First-principles data

At the optB86b-vdW on r2SCAN geometries level, Au dissolved in MoP (space group P-6m2, #187) (element-rich limits at μi = μi(pure element) or where a vacancy formation energy reaches zero, other compounds neglected) (remark: the same calculation in r2SCAN missed its lab check) shows an activation energy for P-vacancy-mediated diffusion at equilibrium under Mo-rich conditions, referenced to the most stable site of 3.43 eV and an equilibrium activation energy for diffusion by the P vacancy mechanism, relative to its most stable site (P-rich limit) of 6.08 eV.